AlGe9Si2 (P1, No. 1), middle pair by PBEsol (remark: doubtful: the reference from which the result counts may be unsound) → interaction energy of the pair (negative for attraction) 0.125 eV
ThNCl (P4/nmm), Se substituting for Cl, 1 in 16 by LDA (remark: doubtful) → net spin moment of the cell 0.006 μB, largest spin moment on one atom 0.000 μB